1. CeRhAs (space group Pnma): r2SCAN splitting between the top valence band and the next same-spin band 0.00 eV